| compound | case | method | remark | result |
|---|---|---|---|---|
| hydroxylated bixbyite In2O3(111), with 3.4 bridging OH per nm², after replacing 3.4 OH per nm² by Br | reaction OH(surface) + 1/2 Br2(g) → Br(surface) + 1/2 O2(g) + 1/2 H2(g), 1.78 nm² cell | HSE06//r²SCAN+rVV10 | not checked against measurements | mean reaction energy (from zero up to this coverage) 1.22 eV |
| rearranged NH2/NH-terminated amorphous Si3N4 after adsorption of 1.7 HCl/nm² | reaction HCl(g) → HCl(surface, split or whole), simulation cell with a 1.16 nm² cross-section parallel to the surface | rev-vdW-DF2//r²SCAN+rVV10 | not checked against measurements; a rebuilt layer, which a real surface needn't reach; its edge-sharing tetrahedra may be unusually reactive; one patch of a glass that a learned potential made | mean reaction energy (from zero up to this coverage) -1.74 eV; mean reaction energy (from 0.9 per nm² up to this coverage) -1.37 eV |
| hydroxylated monoclinic ZrO2(-111) with a bridging OH coverage of 4.5 per nm², in which 3.0 OH per nm² have been replaced by F | reaction OH(surface) + HF(g) → F(surface) + H2O(g), simulation cell with a 1.33 nm² cross-section parallel to the surface | r²SCAN+rVV10 | not checked against measurements | mean reaction energy (from zero up to this coverage) -0.53 eV; mean reaction energy (from 1.5 per nm² up to this coverage) -0.50 eV |
| F-covered Al(111) at a coverage of 7.3 F atoms/nm², starting from the clean surface | reaction 1/2 F2(g) → F(surface), simulation cell with a 0.83 nm² cross-section parallel to the surface | RPBE//r²SCAN+rVV10 | r2SCAN+rVV10 missed its lab check; a rebuilt layer, which a real surface needn't reach | mean reaction energy (from zero up to this coverage) -4.08 eV; mean reaction energy (from 4.8 per nm² up to this coverage) -4.12 eV |
| structurally rearranged OH-functionalized amorphous InGaZnO4 surface following OH-to-Br ligand exchange at 6.9 nm⁻² | reaction OH(surface) + 1/2 Br2(g) → Br(surface) + 1/2 O2(g) + 1/2 H2(g), simulation cell with a 1.16 nm² cross-section parallel to the surface | HSE06//r²SCAN+rVV10 | not checked against measurements; a rebuilt layer, which a real surface needn't reach; one patch of a glass that a learned potential made | mean reaction energy (from zero up to this coverage) 1.58 eV |
| restructured fluorinated (10-10)-oriented wurtzite ZnO surface with F, after exchanging 0.7 × 10¹⁴ O atoms/cm² for 2 F apiece | reaction O(surface) + 2 HF(g) → 2 F(surface) + H2O(g), simulation cell with a 1.34 nm² cross-section parallel to the surface | rev-vdW-DF2//r²SCAN+rVV10 | not checked against measurements; a rebuilt layer, which a real surface needn't reach | mean reaction energy (from zero up to this coverage) -1.22 eV |
| OH-covered m-HfO2(-111) with 2.3 nm⁻² on-top and 2.3 nm⁻² bridge-bonded OH, after one-for-one Cl-for-OH exchange of 1.5 OH nm⁻² | reaction OH(surface) + 1/2 Cl2(g) → Cl(surface) + 1/2 O2(g) + 1/2 H2(g), simulation cell with a 1.31 nm² cross-section parallel to the surface | r²SCAN+rVV10 | not checked against measurements | mean reaction energy (from zero up to this coverage) 0.97 eV |
| F-substituted β-Ga2O3(010) (rearranged, initially clean, 7.3 O replaced per nm², 2 F per replaced O) | reaction O(surface) + 2 HF(g) → 2 F(surface) + H2O(g), simulation cell with a 1.37 nm² cross-section parallel to the surface | HSE06//r²SCAN+rVV10 | not checked against measurements; a rebuilt layer, which a real surface needn't reach | mean reaction energy (from zero up to this coverage) -1.69 eV; mean reaction energy (from 5.1 per nm² up to this coverage) -1.17 eV |
| Cl-covered Mo(110) at a coverage of 1.2 Cl atoms/nm², starting from the clean surface | reaction HCl(g) → Cl(surface) + 1/2 H2(g), simulation cell with a 0.84 nm² cross-section parallel to the surface | r²SCAN+rVV10 | this method missed its lab check | mean reaction energy (from zero up to this coverage) -2.31 eV |
| HCl-covered Si(100), 1.7 molecules/nm² adsorbed on the clean p(2×2) buckled-dimer reconstruction | reaction HCl(g) → HCl(surface, split or whole), simulation cell with a 1.18 nm² cross-section parallel to the surface | HSE06//r²SCAN+rVV10 | r2SCAN+rVV10 missed its lab check on metals | mean reaction energy (from zero up to this coverage) -2.78 eV; mean reaction energy (from 0.8 per nm² up to this coverage) -2.82 eV |
| H-passivated Si0.5Ge0.5(100)-2×1 (1 H/dimer atom) at an added O coverage of 19.6 atoms nm⁻² | reaction O(g) → O(surface), simulation cell with a 1.23 nm² cross-section parallel to the surface | RPBE//r²SCAN+rVV10 | r2SCAN+rVV10 missed its lab check on metals; a rebuilt layer, which a real surface needn't reach; one random arrangement of the alloy | mean reaction energy (from zero up to this coverage) -6.06 eV |
| initially bare Cu(111), after adsorbing 6.1 Cl per nm² | reaction Cl(g) → Cl(surface), 0.66 nm² cell | rev-vdW-DF2//r²SCAN+rVV10 | r2SCAN+rVV10 missed its lab check | mean reaction energy (from zero up to this coverage) -3.38 eV |
| H-covered Rh(111) at a coverage of 16.1 H atoms/nm², starting from the clean surface | reaction H(g) → H(surface), simulation cell with a 0.75 nm² cross-section parallel to the surface | rev-vdW-DF2//r²SCAN+rVV10 | r2SCAN+rVV10 missed its lab check; r2SCAN+rVV10's magnetism here may be an artefact | mean reaction energy (from zero up to this coverage) -2.91 eV |
| initially bare AlN(10-10), after adsorbing 9.7 HBr per nm² | reaction HBr(g) → HBr(surface, split or whole), 0.93 nm² cell | RPBE//r²SCAN+rVV10 | not checked against measurements; a rebuilt layer, which a real surface needn't reach | mean reaction energy (from zero up to this coverage) -1.73 eV; mean reaction energy (from 6.5 per nm² up to this coverage) -0.63 eV |
| Cl-covered Ag(111) at a coverage of 6.9 Cl atoms/nm², starting from the clean surface | reaction 1/2 Cl2(g) → Cl(surface), simulation cell with a 0.86 nm² cross-section parallel to the surface | r²SCAN+rVV10 | this method missed its lab check | mean reaction energy (from zero up to this coverage) -1.83 eV; mean reaction energy (from 4.6 per nm² up to this coverage) -1.44 eV |
| clean InP(110) surface after uptake of 12.2 F atoms/nm² | reaction 1/2 F2(g) → F(surface), simulation cell with a 1.47 nm² cross-section parallel to the surface | HSE06//r²SCAN+rVV10 | r2SCAN+rVV10 missed its lab check on metals; a rebuilt layer, which a real surface needn't reach | mean reaction energy (from zero up to this coverage) -3.35 eV; mean reaction energy (from 10.9 per nm² up to this coverage) -3.17 eV |